TASK predicts that GaAl3N2P2 (Pm) has a hole effective mass (harmonic mean over directions) of 0.423 m_0.

TASK gives Ba3SrH4N4 (Imm2) a hole effective mass (harmonic mean over directions) of 0.911 m_0.